## Tl₂RhF₆ (Fm3̄m), -3% strain applied along the [110] axis
r2SCAN results
magnetization M: 0.11 μB per atom

## Sc₂AgZn (Cmcm)
PBEsol results
ΔHf: -0.34 eV per atom